Computed values

* BaSrTeBr2 (P2/m): r²SCAN+D3(BJ) mean distance from Sr to its 6 nearest neighbours 3.211 Å, mean distance from Ba to its 6 nearest neighbours 3.352 Å
* Ca₂Sr₂SiGeO₈ (C2): HSE06 hybrid DFT mean distance from Sr to its 6 nearest neighbours 2.541 Å, mean distance from Ca to its 6 nearest neighbours 2.389 Å
* SrCa5S2Se4 (C2/m): r2SCAN meta-GGA mean distance from Sr to its 6 nearest neighbours 3.026 Å, mean distance from Ca to its 6 nearest neighbours 2.945 Å
* Sr₃BaTe₂Br₄ (Pm): r²SCAN+D3(BJ) mean distance from Sr to its 6 nearest neighbours 3.206 Å, mean distance from Ba to its 6 nearest neighbours 3.336 Å
* Sr₂Ba₂AsSbBr₂ (P2/m): r2SCAN meta-GGA mean distance from Sr to its 6 nearest neighbours 3.389 Å, mean distance from Ba to its 6 nearest neighbours 3.377 Å
* BaSrCa3O5 (Cm): r2SCAN meta-GGA mean distance from Sr to its 6 nearest neighbours 2.554 Å, mean distance from Ca to its 6 nearest neighbours 2.463 Å